Simulation summary

crystal  space group  theory  result
Ag₅Pd₂F₁₂  P1̄  r2SCAN meta-GGA  E_form -1.33 eV atom⁻¹
BaAgCmTe₃  Cmcm  r2SCAN+rVV10  electron density-of-states effective mass 0.72 m0; conduction band effective density of states Nc at 300 K 1.5e+19 per cm³; energy offset of the next same-spin conduction band 0.28 eV; effective mass of a hole (m*h) 0.61 m0; hole DOS mass mdh 0.77 m0; effective density of states at the valence band edge at 300 K 1.7e+19 per cm³
Rh₂SeSCl₂  Cm  r2SCAN+rVV10  me* (8° from [001]) 0.34 m0; me*[010] 0.89 m0; me* at 8° from the (100) plane normal 2.0 m0
La2MnGa6  Fm-3m  r2SCAN meta-GGA  unscreened Drude plasma energy 4.20 eV; lowest plasmon frequency 13.57 eV; Q_LSP (−ε′/ε″) at 633 nm 0.08; solar absorptance at zero transmittance 41 %; visible light transmittance of a 10 nm film 21 %; absorptive part ε2 of the interband dielectric function averaged from 800 to 2500 nm 32
La₈Ge₅Te  I4̄  r2SCAN meta-GGA  electronic density of states at the Fermi level N(EF) 0.78 per eV per atom
ordered SrIn₀.₈Al₀.₂  P4/mmm  r2SCAN meta-GGA  reflectivity (450 nm) 64 %; reflectivity (550 nm) 55 %; reflectivity (633 nm) 63 %; reflectivity (650 nm) 64 %
NiPtZn  Cm  r2SCAN meta-GGA  second-order elastic constant C11 288 GPa; second-order elastic constant C12 171 GPa; second-order elastic constant C13 132 GPa; second-order elastic constant C22 263 GPa; second-order elastic constant C23 163 GPa; second-order elastic constant C33 282 GPa
NdIrSi  P2₁3  r2SCAN meta-GGA  second-order elastic constant C11 142 GPa; second-order elastic constant C12 125 GPa; second-order elastic constant C44 34.9 GPa